| crystal | symmetry | system | method | remark | result | expt. |
|---|---|---|---|---|---|---|
| YbBi2O4I | P4/mmm | - | r²SCAN | - | B/G 1.74; longitudinal sound velocity 3.83 km s⁻¹; transverse sound velocity 2.18 km s⁻¹; average sound velocity 2.43 km s⁻¹; Debye temp. 275 K; minimum lattice thermal conductivity κ_min 0.66 W m-1 K-1 | - |
| Hf3Ti4Bi2 | C2/m | - | r²SCAN | - | maximum local spin magnetic moment μ_spin within a sphere 0.85 μB | - |
| NbVRh6 | P4/mmm | - | r²SCAN | - | Nb 4d PDOS at EF (states/eV/Nb atom) 0.26; V 3d PDOS at EF (states/eV/V atom) 0.47; Rh 4d PDOS at EF (states/eV/Rh atom) 0.49 | - |
| BaIn2Ge2 | P-3m1 | - | HSE06 | - | computed electronic band gap Eg with SOC included 0.00 eV | - |
| Ba3PdAs2 | Pnma | - | HSE06 | - | computed minimum vertical gap between the valence and conduction bands 0.85 eV; computed electronic band gap Eg with SOC included 0.79 eV | - |
| Cu2HfIn | P6_3/mmc | - | r²SCAN | - | bulk modulus B 134 GPa | - |
| GaSbTe3 | P2_1/m | - | HSE06 | - | computed minimum vertical gap between the valence and conduction bands 0.72 eV; computed electronic band gap Eg with SOC included 0.46 eV; computed direct gap Eg,dir with spin-orbit coupling included 0.61 eV | - |
| La2Ti2O5Se2 | C2/m | - | HSE06 | - | computed minimum vertical gap between the valence and conduction bands 1.66 eV; computed electronic band gap Eg with SOC included 1.49 eV; computed direct gap Eg,dir with spin-orbit coupling included 1.49 eV | - |
| Zr3Ni5 | P4/mmm | - | r²SCAN | - | worst-axis ρ0λ 24.8 ×10⁻¹⁶ Ω m² | - |
| K3Cd2SbO6 | C2/m | - | r2SCAN shifted to the HSE06 gap | - | n(589 nm, E ⊥ ab) 1.84; refractive index n along [010] at λ = 589 nm 1.92; index of refraction along a at a wavelength of 589 nm 1.92 | - |
| K3Lu(BO3)2 | Pnnm | - | r2SCAN shifted to the HSE06 gap | - | index of refraction along a at a wavelength of 589 nm 1.63; refractive index n along [010] at λ = 589 nm 1.66; real part of the refractive index for E ∥ c at 589 nm 1.67 | - |
| Rb3Mn2Cl7 | I4/mmm | - | HSE06 | - | maximum absolute local magnetic moment on Mn (atomic-sphere integration) 4.45 μB | ordered moment 4.3 μB (Sr3Ti2O7 type, for Mn, along c, precipitated from solution, neutron diffraction) |
| Sc3Ir3Ge2B | P-62m | Mössbauer hyperfine parameters of 193Ir | r²SCAN | - | Ir isomer shift relative to Ir metal 0.07 mm/s | - |
| C3H14F2N2O13S2U2 | P21 | - | r2SCAN+rVV10 | - | Bader partial charge averaged over F sites -0.74 e | - |
| NdScGe | I4/mmm | - | r²SCAN | - | shear modulus G 48.2 GPa; elastic modulus (E) 118 GPa; Poisson ratio 0.22; volumetric mass density 5.84 g/cm³; modulus of hydrostatic compression 71.0 GPa; universal anisotropy index A^U 0.23 | - |
| NbAlB4 | Immm | - | r²SCAN | - | mean atomic volume 8.9 Å³ per atom | - |
| Tl6MnBr8 | Fm-3m | - | r2SCAN+U+rVV10 | - | energy above the convex hull 55 meV per atom; volumetric mass density 5.73 g/cm³; energy of formation including the spin-orbit interaction -0.899 eV atom⁻¹ | - |
| Ca4Mn3RuSi4 | P-4m2 | - | r²SCAN | - | E_form -0.54 eV atom⁻¹ | - |
| Y11Al2Ge8 | I4/mmm | - | r²SCAN | - | elastic modulus c11 147 GPa; elastic modulus c12 47.5 GPa; elastic modulus c13 46.5 GPa; elastic modulus c33 117 GPa; elastic modulus c44 38.9 GPa; elastic modulus c66 59.3 GPa | - |
| Pd4Au3 | C2/m | - | r²SCAN | - | shortest Pd–Pd distance 2.65 angstrom; shortest Au–Au distance 2.73 angstrom | - |
| Ca2Pd6Sb | C2/m | - | r²SCAN | - | bulk modulus B 107 GPa | - |
| HgGa2O4 | Fd-3m | - | r2SCAN + spin-orbit coupling | - | SOC-induced valence-band spin splitting 0.00 meV; linear spin-splitting coefficient for holes 0.00 eV Å; conduction band spin-splitting energy 0.00 meV; conduction-band spin-splitting coefficient α 0.00 eV Å | - |
| Sr2Al7 | P-3m1 | - | r²SCAN | - | Al 3p PDOS per atom integrated over occupied states 2.3; Al 3p-band center vs. EF (occupied states) -3.02 eV | - |
| CaCuSi4O10 | P4/ncc | - | r2SCAN+U | - | mean Bader atomic volume of calcium 12.0 Å3; mean Bader atomic volume of copper 13.1 Å3; mean Bader atomic volume of silicon 2.7 Å3; mean Bader atomic volume of oxygen 16.5 Å3 | - |
| tetragonal lanthanum vanadate | I4_1/amd | - | r²SCAN | - | B/G 3.33; longitudinal sound velocity 5.91 km s⁻¹; transverse sound velocity 2.74 km s⁻¹; average sound velocity 3.09 km s⁻¹; Debye temp. 371 K; minimum lattice thermal conductivity κ_min 1.0 W m-1 K-1 | - |
| spinel manganese gallate | - | - | r2SCAN+U | - | Bader partial charge averaged over Mn sites 1.49 e; Bader partial charge averaged over Ga sites 1.98 e; Bader partial charge averaged over O sites -1.36 e | - |
| SrLaAg2 | Fm-3m | - | r²SCAN | metallic, and in good metals electrons carry most of the heat | B/G 2.32; longitudinal sound velocity 3.29 km s⁻¹; transverse sound velocity 1.72 km s⁻¹; average sound velocity 1.93 km s⁻¹; Debye temp. 188 K; minimum lattice thermal conductivity κ_min 0.40 W m-1 K-1 | - |
| Th2CuSi3 | P-6m2 | - | r²SCAN | - | dNN(Cu–Si) 2.39 angstrom; shortest Si–Si distance 2.39 angstrom; dNN(Th–Si) 3.12 angstrom | - |
| CsZnCmS3 | Cmcm | - | r2SCAN+rVV10 | - | energy above the convex hull 0.0 meV per atom; cohesive energy per atom 4.35 eV atom⁻¹; volumetric mass density 5.44 g/cm³; net magnetic moment 0.00 μB per formula unit; energy of formation including the spin-orbit interaction -1.698 eV atom⁻¹ | - |
| Mn2Fe4GeSi | R-3m | - | r²SCAN | - | density of states at the Fermi level 0.53 per eV per atom | - |
| RbNaZrCl6 | P-31c | - | HSE06 | - | computed E_gap 5.19 eV | - |
| GdMoO4Br | P-1 | - | r²SCAN | - | elastic modulus c24 4.0 GPa; elastic modulus c25 -0.6 GPa; elastic modulus c26 -0.4 GPa; elastic modulus c34 9.0 GPa; elastic modulus c35 4.7 GPa; elastic modulus c36 -5.4 GPa | - |